{"compound": "(001) ScSeS surface", "space_group": "C2/m, No. 12", "system": "15.1 Å film", "method": "HSE", "ionization energy [eV]": 5.61}
{"compound": "Ca3Mg2Ag", "space_group": "C2/m", "system": "neutral B interstitial, 36-atom cell", "method": "DFT-LDA", "density of states within about 0.4 eV of the Fermi level [states/eV per atom]": 0.715}
{"compound": "Ti5Si3", "space_group": "I4/mcm", "system": "Sn substituting for Si (10-fold site), 1 in 12", "method": "rev-vdW-DF2", "density of states within about 0.4 eV of the Fermi level [states/eV per atom]": 1.092}
{"compound": "CoCu₂Al₄", "system": "film with its surfaces parallel to the (100) planes, about 12 Å thick (on the ordered crystal's own axes), with Mg for the outermost Al", "method": "GGA-PBEsol", "mean distance to the nearest neighbour [Å]": 2.533, "height between the outermost atoms [Å]": 12.02, "distance from a replaced site to the nearest atom of the rest of the film [Å]": 2.555}
{"compound": "Pd₂₃SiIn₈", "space_group": "I4̄m2, No. 119", "method": "r²SCAN", "density of states within about 0.4 eV of the Fermi level [states/eV per atom]": 0.395}
{"compound": "La4CoSnBi", "space_group": "P21/m", "system": "neutral Co-on-Sn antisite, 28-atom cell, from the pure elements", "method": "HSE", "remark": "doubtful: it includes the strain energy of another functional's geometry", "formation energy [eV]": 4.25}
{"compound": "HfCoNi3Ga3", "space_group": "I212121", "method": "GGA-PBEsol", "density of states within about 0.4 eV of the Fermi level [states/eV per atom]": 0.643, "energy of mixing from HfCo4Ga3 and HfNi4Ga3 in the P4/mmm structure [meV/atom]": 8.639}
{"compound": "(112̄0) Co₃PdNi₂ surface", "space_group": "P6̄m2, No. 187", "system": "7.6 Å film", "method": "vdW-DF2", "work function [eV]": 4.95}
{"compound": "ReAl₁₂", "space_group": "Im3̄, No. 204", "method": "HSE", "remark": "doubtful: it includes the strain energy of another functional's geometry", "formation energy [eV per atom]": -0.17}
{"compound": "Ba₂SrSnO", "space_group": "P4/mmm, No. 123", "method": "MACE-MPA-0 (machine-learned potential)", "shear modulus (Hill average) [GPa]": 27.12, "Young's modulus (Hill average) [GPa]": 66.92, "highest zone-centre vibration of the computed cell [cm⁻¹]": 155.7, "Poisson's ratio (Hill average)": 0.234, "longitudinal speed of sound in a polycrystal [km/s]": 3.864, "transverse speed of sound in a polycrystal [km/s]": 2.277}
{"compound": "VIrCuGa", "system": "film with its surfaces parallel to the (110) planes, about 10 Å thick, with Au for the outermost Cu", "method": "HSE", "remark": "doubtful: a missing or small moment may come from starting with too little spin, or none", "density of states within about 0.2 eV of the Fermi level [states/eV per atom]": 0.474}
{"compound": "Ti2CuAl3", "space_group": "P3m1", "method": "WC", "density of states within about 0.4 eV of the Fermi level [states/eV per atom]": 0.712}
{"compound": "TiV₈Mo₃", "space_group": "P3m1, No. 156", "system": "Mn atom occupying a vanadium lattice site (Mn_V) (site 1 of 4), 1 in 24", "method": "GGA-PBEsol", "substitution energy [eV]": -0.57}
{"compound": "(100) IrPt₄Pd₃ surface", "space_group": "I4/mmm, No. 139", "system": "3.9 Å film", "method": "DFT-LDA", "work function [eV]": 5.72}
{"compound": "(110) Y₂PdAg surface", "space_group": "P4/mmm, No. 123", "system": "5.0 Å film", "method": "r²SCAN+rVV10", "work function [eV]": 3.13}
{"compound": "ordered NbWS₃.₅Se₀.₅", "space_group": "P1, No. 1", "system": "neutral antisite Se on the S sublattice (Se_S) (site 5 of 7), 24-atom cell", "method": "vdW-DF-cx", "density of states within about 0.4 eV of the Fermi level [states/eV per atom]": 0.492}
{"compound": "ordered Hf₀.₂₅Zr₀.₇₅Se₀.₂₅Te₁.₇₅", "space_group": "Pm, No. 6", "system": "neutral Te-site vacancy (V_Te) (site 2 of 7), 24-atom cell", "method": "r²SCAN+D3(BJ)", "density of states within about 0.4 eV of the Fermi level [states/eV per atom]": 0.391}
{"compound": "(010) Pd₃Ge surface", "space_group": "Pnma, No. 62", "system": "11.6 Å film", "method": "r²SCAN+SOC", "work function [eV]": 4.46}
{"compound": "NbP2", "space_group": "C2/m", "system": "(010) surface, 8.1 Å film", "method": "HSE", "remark": "doubtful", "work function [eV]": 4.53}
{"compound": "Sr₅Ca₂", "space_group": "C2/m, No. 12", "system": "La atom occupying a Ca lattice site (La_Ca), 1 in 8", "method": "PET-OMat-S (machine-learned potential)", "substitution energy [eV]": 0.53}
{"compound": "ordered NbS₀.₅Se₁.₅", "space_group": "P6̄m2, No. 187", "system": "Sb atom occupying a Nb lattice site (Sb_Nb) (site 1 of 3), 1 in 12", "method": "r²SCAN+D3(BJ)", "lattice constant a [Å]": 3.466, "lattice constant c [Å]": 25.47, "mean distance from the doped site to its 6 nearest neighbours [Å]": 2.720, "change in volume per atom [%]": 2.406}
{"compound": "Pt₄AgTe₈", "space_group": "I4̄m2, No. 119", "system": "Cl atom occupying a Te lattice site (Cl_Te) (4-fold site), 1 in 16", "method": "LAK", "remark": "doubtful: it includes the strain energy of another functional's geometry", "substitution energy [eV]": -0.63}
{"compound": "Ti₄Fe₃Pd", "space_group": "P4/mmm, No. 123", "method": "DFT-LDA", "density of states within about 0.4 eV of the Fermi level [states/eV per atom]": 1.018, "spin polarisation near the Fermi level [%]": 10.39, "largest spin moment on one atom [μB]": 0.459}
{"compound": "Bi₃Se₄", "space_group": "R3̄m, No. 166", "system": "Mg atom occupying a Bi lattice site (Mg_Bi) (site 1 of 2), 1 in 12", "method": "optPBE-vdW", "density of states within about 0.4 eV of the Fermi level [states/eV per atom]": 0.370}